First-principles data

SrCrAs (P6_3/mmc, no. 194)
functional: r2SCAN meta-GGA
formation energy: -0.7 eV per atom